Computed values

Mn3MgSTe3 in C2 by HISS (remark: doubtful) -> mean electron mass 0.38 electron masses
Nb-Ru-Cu compound Nb3Ru4Cu in I4/mmm by SevenNet-0 (machine-learned potential) -> volume 15.4 Å³ per atom
Ca-Y-Lu-Ni compound Ca3YLu2Ni6 in Cmmm, using the Ca3YLu2Rh6 cell parameters by BEEF-vdW -> density of states within about 0.4 eV of the Fermi level 0.602 states/eV per atom
Al2PNbO8 in Cmmm by SevenNet-l3i5 (machine-learned potential) (remark: without LO-TO splitting) -> top optical phonon 885 cm⁻¹